1. cubic spinel ZnGa₂O₄, arsenic substitutional on oxygen, 1 out of 16: r2SCAN meta-GGA substitutional energy 7.37 eV
2. Sr₂FeAlO₆ [P4/mmm, #123], germanium substitutional on aluminum, 1 out of 4: r²SCAN+rVV10 substitutional energy 2.09 eV
3. CaPtIn₅ [P4/mmm, #123], cadmium substitutional on indium (11-fold site), 1 out of 20: rev-vdW-DF2 (remark: doubtful: it includes the strain energy of another functional's geometry) substitutional energy 0.05 eV
4. TaTe₄ [C2/c, #15], gallium substitutional on tantalum, 1 out of 6: PET-OMat-S (machine-learned potential) substitutional energy 1.83 eV
5. Cs₂ZrBr₅I [I4mm, #107], rubidium substitutional on cesium, 1 out of 8: r2SCAN meta-GGA substitutional energy 0.27 eV
6. orthorhombic La₂CuO₄, barium substitutional on lanthanum, 1 out of 8: vdW-DF2 (remark: doubtful: it includes the strain energy of another functional's geometry) substitutional energy 2.50 eV
7. Ba₃In₂Ge₄ [C2/m, #12], arsenic substitutional on germanium (next to 3 In), 1 out of 12: DFT (PBEsol) substitutional energy -0.53 eV
8. In₃Ga₂AlAs₆ [Pmm2, #25], germanium substitutional on gallium, 1 out of 4: r2SCAN meta-GGA (remark: doubtful) substitutional energy 1.41 eV
9. OsSbTe [P2₁/c, #14], iridium substitutional on osmium, 1 out of 16: PET-MAD-S 1.6 (machine-learned potential) substitutional energy -0.80 eV
10. Zr5Pb3As [P63/mcm], Sn substituting for As, 1 in 4: r²SCAN+SOC (remark: doubtful: it includes the strain energy of another functional's geometry) substitutional energy 1.95 eV
11. Ag₂TlAlS₄ [I-4, #82], mercury substitutional on silver (site 1 of 2), 1 out of 8: MACE-MPA-0 (machine-learned potential) substitutional energy 0.24 eV
12. LaYRu₂Si₂ [P4mm, #99], gadolinium substitutional on yttrium, 1 out of 4: PET-OMat-S (machine-learned potential) substitutional energy 0.09 eV
13. MgYAuCu [F-43m, #216], palladium substitutional on gold, 1 out of 8: DFT (PBEsol) substitutional energy 0.07 eV
14. Ti₃InN [Cmmm, #65], boron substitutional on nitrogen, 1 out of 6: HSE06 hybrid DFT substitutional energy 2.77 eV
15. Fr₂Pd₃Te₄ [Fmmm, #69], strontium substitutional on francium, 1 out of 8: BEEF-vdW (remark: doubtful: it includes the strain energy of another functional's geometry) substitutional energy 0.27 eV
16. RbMg4Sb3 [R-3m], Bi substituting for Mg (4-fold site), 1 in 16: r2SCAN meta-GGA substitutional energy 2.29 eV